At the PBE0-D3(BJ) level, the gas-phase reaction PH2(OEt) → PH2 + OEt shows a R(P-O_LG) in the reactant, LG = leaving group of 1.634 Å, a total Mayer-Wiberg bond order to the leaving ligand of 0.87, a relaxed force constant of the bond that breaks of 440 N/m, a Bader charge of the leaving ligand in the reactant of -0.75 e and a De to unrelaxed fragments of 344 kJ/mol.